DFT results

[DD-RSH-CAM] cubic scandium(III) oxide (space group Ia-3), interstitial Si (Si_i): transition level above valence band (+4/+2) = 4.71 eV, transition level below conduction band (+4/+2) = 2.57 eV, transition level above valence band (+2/0) = 5.44 eV, transition level below conduction band (+2/0) = 1.85 eV, transition level above valence band (0/-2) = 6.03 eV, transition level below conduction band (0/-2) = 1.26 eV
[hybrid DFT (HSE06)] Cu2 S3 Si1 (space group Cmc21), Si-site P (P_Si) (remark: further charges may be stable): transition level above valence band (+1/-1) = 0.69 eV, transition level below conduction band (+1/-1) = 1.77 eV
[r2SCAN+rVV10 with HSE06 band edges] SbSiTe3 (space group R-3), O on Te's site: transition level above valence band (0/-1) = 0.68 eV, transition level below conduction band (0/-1) = 0.24 eV
[DFT (r2SCAN)] alpha-aluminium oxide, Ca–N defect pair (Ca_Al–N_O): transition level above valence band (0/-1) = 1.35 eV, transition level above valence band (-1/-2) = 3.45 eV
[DFT (r2SCAN)] c-elemental silicon, Au–Ge defect pair (Au_Si–Ge_Si): transition level above valence band (+1/0) = 0.11 eV, transition level above valence band (0/-1) = 0.55 eV
[r2SCAN+rVV10 with HSE06 band edges] C16H10Cl4O6Zn (space group P-1), O-site F (F_O), Wyckoff position 2i (0.03, 0.97, 0.68) (remark: further charges may be stable): transition level above valence band (+1/-1) = 1.56 eV, transition level below conduction band (+1/-1) = 2.72 eV
[hybrid DFT (HSE06)] zinc-blende aluminium arsenide, Al-site Si (Si_Al) (remark: at or just beyond a band edge in HSE06): transition level above valence band (+1/-1) = 2.14 eV, transition level below conduction band (+1/-1) = -0.05 eV
[hybrid DFT (HSE06)] cassiterite (tin(IV) oxide), interstitial Cu (Cu_i): transition level above valence band (+2/+1) = 2.26 eV, transition level below conduction band (+2/+1) = 0.58 eV, transition level below conduction band (+1/0) = 0.03 eV
[r2SCAN with HSE06 band edges] Bi1 Co1 Zr1 (space group F-43m), interstitial H (H_i) (remark: further charges may be stable): transition level above valence band (+1/-1) = 1.22 eV, transition level below conduction band (+1/-1) = 0.09 eV
[hybrid DFT (HSE06)] Cu6 Nb1 Se8 Ta1 (space group F-43m), Ta-site W (W_Ta) (remark: further charges may be stable): transition level above valence band (+1/0) = 1.40 eV, transition level below conduction band (+1/0) = 0.90 eV
[DFT (r2SCAN)] zinc-blende gallium monoarsenide (space group F-43m), O–vacancy defect pair (O_As–V_As) (remark: the host may rearrange around O_As–v_As(+2); the host may rearrange around O_As–v_As(0); O_As–v_As can rearrange into a lower defect): transition level above valence band (+2/0) = 0.18 eV
[DFT (r2SCAN)] 2H-tungsten(IV) selenide (space group P63/mmc), Mo–N defect pair (Mo_W–N_Se): transition level above valence band (0/-1) = 0.24 eV
[DD-RSH-CAM] gamma-trigermanium tetranitride, N-site O (O_N): transition level above valence band (+1/-1) = 3.55 eV, transition level below conduction band (+1/-1) = 0.29 eV
[hybrid DFT (HSE06)] Ge1 O4 Sn1 (space group Cmmm), interstitial Ge (Ge_i) (remark: further charges may be stable): transition level above valence band (+4/+2) = 2.21 eV, transition level below conduction band (+4/+2) = 0.76 eV, transition level above valence band (+2/+1) = 2.89 eV, transition level below conduction band (+2/+1) = 0.08 eV, transition level above valence band (+1/0) = 2.95 eV, transition level below conduction band (+1/0) = 0.02 eV
[PBE0] monoclinic zirconium oxide, F–La defect pair (F_O–La_Zr) (remark: at or just beyond a band edge in HSE06): transition level above valence band (0/-2) = 5.66 eV, transition level below conduction band (0/-2) = 0.31 eV
[hybrid DFT (HSE06)] epsilon-silver vanadium oxide, O-site N (N_O), Wyckoff position 4i (0.32, 0, 0.36): transition level above valence band (+3/+2) = 0.98 eV, transition level below conduction band (+3/+2) = 0.91 eV, transition level above valence band (+2/+1) = 1.00 eV, transition level below conduction band (+2/+1) = 0.90 eV, transition level above valence band (+1/-1) = 1.12 eV, transition level below conduction band (+1/-1) = 0.78 eV
[r2SCAN with HSE06 band edges] O6 Sb1 Sc1 Sr2 (space group P21/c), interstitial H (H_i): transition level above valence band (+1/-1) = 4.28 eV, transition level below conduction band (+1/-1) = 1.43 eV
[DD-RSH-CAM] Ag2 Al1 Ga1 Se4 (space group I-4), Ga-site Si (Si_Ga): transition level above valence band (+1/0) = 2.39 eV, transition level below conduction band (+1/0) = 0.02 eV
[r2SCAN with HSE06 band edges] Cu2BeSiS4 (space group I-42m), Si vacancy (remark: further charges may be stable): transition level above valence band (-3/-4) = 2.45 eV, transition level below conduction band (-3/-4) = 0.26 eV
[r2SCAN+rVV10 with HSE06 band edges] Hg2 Mg1 S3 (space group Cmc21), vacancy on the Hg sublattice (V_Hg) (remark: further charges may be stable): transition level above valence band (0/-2) = 0.81 eV, transition level below conduction band (0/-2) = 0.94 eV
[hybrid DFT (HSE06)] Cu1 La1 S1 Te1 (space group P21/c), La-site Mg (Mg_La): transition level above valence band (0/-1) = 0.01 eV, transition level below conduction band (0/-1) = 1.05 eV
[r2SCAN with HSE06 band edges] In2 O5 Sn1 (space group Cmcm), O-site F (F_O), site (0, 0.05, 0.12), multiplicity 8, Wyckoff letter f: transition level above valence band (+1/0) = 2.89 eV, transition level below conduction band (+1/0) = 0.03 eV
[hybrid DFT (HSE06)] La4Al2O9 (space group P21/c), O vacancy, site 4e at 0.43 0 0.11 (remark: further charges may be stable): transition level above valence band (+2/+1) = 3.61 eV, transition level below conduction band (+2/+1) = 2.11 eV, transition level above valence band (+1/0) = 4.80 eV, transition level below conduction band (+1/0) = 0.92 eV
[r2SCAN with HSE06 band edges] chalcopyrite magnesium silicon arsenide, Mg-site Ni (Ni_Mg): transition level above valence band (+1/0) = 0.08 eV, transition level below conduction band (+1/0) = 1.73 eV, transition level above valence band (0/-1) = 1.06 eV, transition level below conduction band (0/-1) = 0.75 eV